First-principles data

formula	symmetry	system	functional	remark	result
Bi2Sb4Se3Te6	P3m1, trigonal	Pb-on-Bi substitution (Pb_Bi) (next to 6 Te), 1/6 substitution	N12	doubtful: it includes the strain energy of another functional's geometry	substitution energy 0.29 eV
TaMo3S7Se	P3m1, trigonal	neutral Se antisite on the S site (Se_S) (site 3 of 7), supercell of 48 atoms	rVV10	-	density of states within about 0.4 eV of the Fermi level 0.202 states/eV per atom